Q: What does HSE06 on r2SCAN geometries give for an In atom (bonded to 5 O; 3.85 Å from the defect) at interstitial H (charge -1; as H on metal; nearest metals In at 1.9 Å, In at 2.0 Å, Ga at 2.7 Å, In at 3.2 Å and In at 3.2 Å) in indium gallium oxide (amorphous, 3 In per 1 Ga) (remark: such values missed their lab check, which had only other elements; a learned potential made the glass; usually not the lowest form at this charge; includes a lasting rearrangement of the glass; the sign means little, as η is near 1)?
A: The ¹¹⁵In C_Q is -177 MHz.

Task: estimate the RPBE on rescaled rev-vdW-DF2 geometries result for Si-terminated C49-TiSi2(021) with one Ti atom 1.0 Å below the surface replaced by Rh (a shortest, c intermediate, b longest axis) (remark: the same calculation in rev-vdW-DF2 missed its lab check on pure metals; the real surface would probably be partly covered by its own adatoms).
Answer: E_f(Rh_Ti) with respect to solid Rh and Ti 0.24 eV and segregation energy E_seg with respect to the same type of site at a depth of 4.5 Å (negative if this site is favoured) -1.34 eV